r2SCAN+rVV10 gives Mn/Al(111) (single adatom, 1.5% biaxial tensile strain) a nearest-neighbor Al distance at the lowest-energy site of 2.62 angstrom, an adsorption height at the most stable site, measured from the clean surface's topmost atom of 1.99 angstrom, an atoms-in-molecules (AIM) charge at the lowest-energy site of -0.12 e, a Hirshfeld spin moment (absolute value) of the adsorbed atom at its global-minimum adsorption site of 4.72 Bohr magnetons and an E(hcp) − E(fcc) of -0.035 eV.